First-principles data

formula	space group	case	theory	remark	result
Ba5Re3O15Cl	P63cm	O vacancy, site 12d at 0.13 0.39 0.94	DD-RSH-CAM	further charges may be stable	(+2/+1) thermodynamic transition level above the valence band edge 3.09 eV; (+2/+1) thermodynamic transition level below the conduction band edge 2.63 eV; (+1/0) thermodynamic transition level above the valence band edge 4.19 eV; (+1/0) thermodynamic transition level below the conduction band edge 1.53 eV
orthorhombic Mn₃Al₂B₂(001) surface	#65	terminated by half a plane of Mn, with Al₂B₂ beneath	DFT (r2SCAN)	-	workfunction 3.71 eV
cotunnite-type BaF₂	-	-	r2SCAN with HSE06 band edges	only lower bounds	p-type limit of EF − EV 0.29 eV; n-type doping limit below the CBM 0.72 eV
orthorhombic BaSi₆N₈	#44	Si vacancy, Wyckoff position 4d (0, 0.37, 0.48)	hybrid DFT (HSE06)	-	(+4/+2) thermodynamic transition level above the valence band edge 0.43 eV; (+4/+2) thermodynamic transition level below the conduction band edge 4.08 eV; (+2/+1) thermodynamic transition level above the valence band edge 0.78 eV; (+2/+1) thermodynamic transition level below the conduction band edge 3.73 eV; (-1/-2) thermodynamic transition level above the valence band edge 1.78 eV; (-1/-2) thermodynamic transition level below the conduction band edge 2.73 eV